Calculated properties

zinc-blende gallium antimonide (F-43m, #216), boron interstitial
functional: HSE
remark: a lower state may be missing; the guest may have taken a host atom's site; this method missed its lab check
q_max (stable charge states): 1 e

CH3C(CH2)(CH3)N* → CH3C(CH2)CH3* + N* on Mo(110)
functional: r2SCAN+rVV10//rev-vdW-DF2
remark: not checked against measurements
reaction energy at infinite separation of the adsorbed species: -0.44 eV

Ru(0001) whose terrace holds 8.9 F atoms per nm², etch step *RuO + *F → RuOF(g) (the Ru is an adatom, and takes F from the terrace), A = 1.01 nm² per surface cell
functional: r2SCAN+rVV10
remark: not checked against measurements; a structure isn't fully relaxed; the open-shell product is less sure
overall barrier including desorption (largest rise from any state to a later one): 4.57 eV

gaseous Hf(OMe)4, name: tetramethoxohafnium
functional: r2SCAN-D4//ωB97X-D3(BJ)
remark: not checked against measurements
IE_v: 8.54 eV
adiabatic ionisation potential (AIP): 8.75 eV